Task: estimate the DFT-r2SCAN result for hexagonal AlMgY [P-62m] (remark: without LO-TO splitting).
Answer: highest phonon wavenumber at q = 0 (without LO–TO splitting) 307 cm^-1

Task: estimate the r2SCAN+U+rVV10 result for orthorhombic Cr2O5 [Pmmn].
Answer: cv at 298 K 0.656 J/g·K